V4CN3 (Cmm2); WC; DOS near E_F (about ±0.2 eV): 0.584 states/eV per atom
ScVF6 (Fm-3m); rSCAN (remark: doubtful: the run may have ended in a false, metastable or unconverged electronic or spin state); theoretical band gap E_g: 0.00 eV
K2MgGeSe4 (I-42m); PBEsol; atomic volume: 26.2 A^3/atom
wurtzite BeTe, +1.5% biaxial strain in the (11-20) plane, other dimensions held; evGW0@r2SCAN; theoretical direct gap E_g,dir: 3.990 eV [experimental value: unstrained BeTe (F-43m): smallest direct gap = 4.2 eV]
orthorhombic NbTi3C4 (No. 47); LDA; DOS near E_F (about ±0.2 eV): 0.257 states/eV per atom
tetragonal La2Cr4SiGe3C2 (No. 107); PBEsol (remark: doubtful: the cells may be in different spin or electronic states, so their differences needn't come from the stated change); max. Γ phonon freq. (computed cell): 640.7 cm^-1
rhombohedral RuPt (No. 166); r2SCAN; atomic volume: 14.4 A^3/atom
BaGeAs (P-6m2); HSE06; atomic volume: 29.1 A^3/atom
trigonal Sn3Ge2Si3 (No. 156); r2SCAN; lowest ω_opt(Γ) (< 0 if imaginary): 36.49 cm^-1
tetragonal La2W4Pb3SiC2 (No. 107); r2SCAN; atomic volume: 19.7 A^3/atom
cubic HfPdAgAl (No. 216); r2SCAN+SOC; DOS near E_F (about ±0.2 eV): 0.379 states/eV per atom; average Fermi velocity: 5.347 10⁵ m/s
orthorhombic SrCaSn2O6 (No. 38); rigid-ion Morse (force field); bulk modulus: 138 GPa
orthorhombic Hf2N2Te (No. 71); PBEsol (remark: doubtful); conduction-band effective mass: 0.32 m₀
tetragonal Mg2ZnO3 (No. 139), -1.2% uniaxial strain along [110]; r2SCAN; theoretical direct gap E_g,dir: 4.214 eV
monoclinic In4BAs2PSb2 (No. 8), -0.8% biaxial strain in the (001) plane; PBEsol; lowest ω_opt(Γ) (< 0 if imaginary): 27.88 cm^-1
Ge5Si3C6 (Cm); PET-MAD-S 1.6 (machine-learned potential); lowest ω_opt(Γ) (< 0 if imaginary): 104.4 cm^-1